BeZnSi2N4 (Pc), no spin
functional: r²SCAN
crystallographic density D_x: 4.16 g/cm³
crystal binding energy relative to isolated atoms: 5.36 eV/atom

CaNi4C (Cmcm)
functional: r²SCAN
crystallographic density D_x: 5.21 g/cm³
energy relative to competing phases: 434 meV atom⁻¹
crystal binding energy relative to isolated atoms: 4.41 eV/atom
D(E_F): 0.54 per eV per atom

V2SnC MAX phase (P63/mmc)
functional: r²SCAN
crystallographic density D_x: 7.14 g/cm³
energy relative to competing phases: 44 meV atom⁻¹
crystal binding energy relative to isolated atoms: 5.44 eV/atom
D(E_F): 0.56 per eV per atom

ZnHg2MgTe4 (I-4)
functional: r2SCAN+rVV10
crystallographic density D_x: 6.38 g/cm³
energy relative to competing phases: 13 meV atom⁻¹
crystal binding energy relative to isolated atoms: 2.33 eV/atom

Ho5Os2Te2 (Cmcm)
functional: r²SCAN
crystallographic density D_x: 9.74 g/cm³
energy relative to competing phases: 125 meV atom⁻¹
D(E_F): 0.38 per eV per atom

Bi2Sc3Te (C2/m)
functional: r²SCAN
crystallographic density D_x: 7.08 g/cm³
energy relative to competing phases: 24 meV atom⁻¹
crystal binding energy relative to isolated atoms: 4.15 eV/atom
D(E_F): 0.40 per eV per atom

Pr2(CN2)NBr (Cmmm)
functional: HSE06
crystallographic density D_x: 5.40 g/cm³
energy relative to competing phases: -66 meV atom⁻¹

AlSb2Te2Cl4 (P-1)
functional: r2SCAN+rVV10
crystallographic density D_x: 4.02 g/cm³
energy relative to competing phases: -2 meV atom⁻¹
crystal binding energy relative to isolated atoms: 3.21 eV/atom

Na3ScBr6 (P-31c)
functional: r2SCAN+rVV10
crystallographic density D_x: 3.40 g/cm³
energy relative to competing phases: 13 meV atom⁻¹
crystal binding energy relative to isolated atoms: 3.50 eV/atom

FeV12Ge3 (Pmmm)
functional: r²SCAN
crystallographic density D_x: 7.03 g/cm³
energy relative to competing phases: 7 meV atom⁻¹
crystal binding energy relative to isolated atoms: 4.83 eV/atom
D(E_F): 0.99 per eV per atom

V3K3O8 (P-3m1)
functional: r2SCAN+U+rVV10
crystallographic density D_x: 3.32 g/cm³
energy relative to competing phases: -23 meV atom⁻¹

half-Heusler SnIrTi
functional: r2SCAN+rVV10
crystallographic density D_x: 10.23 g/cm³
energy relative to competing phases: 69 meV atom⁻¹
crystal binding energy relative to isolated atoms: 5.98 eV/atom
D(E_F): 0.88 per eV per atom

Bi6WO12 (R-3)
functional: r²SCAN
crystallographic density D_x: 9.19 g/cm³
energy relative to competing phases: 13 meV atom⁻¹
crystal binding energy relative to isolated atoms: 4.47 eV/atom

Fe3TcHf2 (P63/mmc)
functional: r²SCAN
crystallographic density D_x: 11.50 g/cm³
energy relative to competing phases: 32 meV atom⁻¹
crystal binding energy relative to isolated atoms: 5.76 eV/atom
D(E_F): 0.32 per eV per atom

Al4Ge2O9HF3 (Pc)
functional: r²SCAN
crystallographic density D_x: 4.12 g/cm³
energy relative to competing phases: -2 meV atom⁻¹
crystal binding energy relative to isolated atoms: 5.60 eV/atom

Ti6As2O (C2/m)
functional: r²SCAN
crystallographic density D_x: 5.73 g/cm³
energy relative to competing phases: 43 meV atom⁻¹
crystal binding energy relative to isolated atoms: 5.31 eV/atom
D(E_F): 0.64 per eV per atom